Calculated properties

## Ti2IrSi2 (C2/m), point defect Ru_Ir, substitution level 1/6
r2SCAN results
substitution energy E_sub: 0.48 eV